At the r2SCAN ΔSCF on r2SCAN+rVV10 geometries level, an N atom (bonded to H, C and Si; one of 2 alike) of intact adsorbed SiH2(NHtBu)2 on fluorinated monoclinic HfO<sub>2</sub>(-111) surface (18.3 F/nm²) (surface coverage 0.76 nm⁻²) (remark: not checked against measurements; the surface is metastable, as it has a lower form; a bond of the surface opens) shows a core-level N 1s binding-energy shift (relative to N bonded to H, C and Si in gaseous SiH2(NHtBu)2) of 0.10 eV, an initial-state part of the N 1s shift (relative to N bonded to H, C and Si in gaseous SiH2(NHtBu)2) of 1.12 eV and a final-state (screening) part of the N 1s shift (relative to N bonded to H, C and Si in gaseous SiH2(NHtBu)2) of -1.02 eV.
At the HSE06 ΔSCF on r2SCAN+rVV10 geometries level, an N atom (in H3N2; bonded to H and N, and to Zn of the surface) of the adsorbed product of the step N2H4 → NHNH2* + H* (N2H4 dissociates at a bond to H) on clean (10-10) surface of wurtzite ZnO (surface coverage 0.75 nm⁻²) (remark: not checked against measurements; the product may have lower forms) shows a N 1s binding energy shift relative to N bonded to 2 H and N in gas-phase N<sub>2</sub>H<sub>4</sub> of -2.60 eV.
According to HSE06 ΔSCF on r2SCAN geometries, N<sub>i</sub>–Sc<sub>Al</sub> in wurtzite AlN [P6<sub>3</sub>mc] (charge -1, atom: N with 1 N at 1.49 Å, 2 Al at 1.76 to 1.88 Å and 1 Sc at 2.05 Å, part of the defect) (remark: such values missed their lab check) has a N 1s core-level shift (CLS) referenced to the ideal bulk crystal of -0.79 eV.
According to r2SCAN ΔSCF on HSE06 geometries, an N atom (bonded to 1 Ge at 1.89 Å and 3 Ga at 1.91 to 1.98 Å; bonded to the added Ge; 1.6 Å into the GaN from the interface at the Ga face (0001) of GaN) at a Ga dangling bond (backed by three N) with Ge in place of the Ga (charge +1; spin moment 1 μB; 0.7 Å into the GaN from the interface at the Ga face (0001) of GaN) in a stack of SiO2 on the polar faces of GaN (remark: atoms' shifts narrowly missed their lab check; one small model of the interface; the mean of any spin-split line) has a N 1s core-level shift relative to the same atom in the defect-free structure of 1.03 eV.
According to PBEsol ΔSCF on r2SCAN+rVV10 geometries, an N atom (in C7H14HfN3; bonded to H, N and Hf; accepting an H bond from O, donating an H bond to O) of the adsorbed product of the step O-Hf(C5H5)(NMe2)2* + N2H4 → O-Hf(C5H5)(NMe2)(NHNH2)* + HNMe2 (earlier: HfCp(NMe2)3 binds at O-H and loses NMe2 as HNMe2) on OH-terminated α-cristobalite SiO<sub>2</sub>(101) bearing 4.9 single Si–OH groups per square nanometer (surface coverage 0.61 nm⁻²) (remark: not checked against measurements; the product may have lower forms) has a N 1s binding energy shift relative to N bonded to 2 H and N in gas-phase N<sub>2</sub>H<sub>4</sub> of -1.34 eV.
At the r2SCAN ΔSCF on r2SCAN+rVV10 geometries level, an N atom (in C4H12HfN2; bonded to 2 C and Hf) of the adsorbed product of the step Hf(NMe2)3* → Hf(NMe2)2* + NMe2* (earlier: Hf(NMe2)4 dissociates at its bond to NMe2) on bare TiN(100) surface (surface coverage 0.86 nm⁻²) (remark: not checked against measurements; the program warned about the relaxation's electronic state; the product may have lower forms; the hole is probably overscreened in this small cell) shows a BE(N 1s) + Φ(adsorbate-free surface) − BE(N 1s, N bonded to 2 C and Hf in Hf(NMe2)4 gas) of -1.77 eV and a final-state (screening) part of the N 1s shift (relative to N bonded to 2 C and Hf in gaseous Hf(NMe2)4, after adding the adsorbate-free surface's work function) of -1.77 eV.
According to r2SCAN ΔSCF on r2SCAN+rVV10 geometries, an N atom (in C10H29N5Ta; bonded to 2 C and Ta; N-C 1.45 to 1.46 Å, N-Ta 2.06 Å; one of 2 alike) of reacted Ta(NMe2)5 (split into C8H23N4Ta (on N and Si), H (on N) and C2H6N (on Si)) on bare (0001) face of beta-Si<sub>3</sub>N<sub>4</sub> (surface coverage 0.67 nm⁻²) (remark: not checked against measurements; the surface is metastable, as it has a lower form; other products may be lower) has a ΔBE(N 1s) referenced to N with 2 C neighbors and one Ta neighbor in gaseous Ta(NMe2)5, 5-atom average of 1.04 eV, a ΔE<sub>IS</sub>(N 1s) relative to N bonded to 2 C and Ta in gaseous Ta(NMe2)5, averaged over 5 such atoms of 2.19 eV and a final-state (screening) part of the N 1s shift relative to N bonded to 2 C and Ta in gaseous Ta(NMe2)5, a mean over 5 such atoms of -1.15 eV.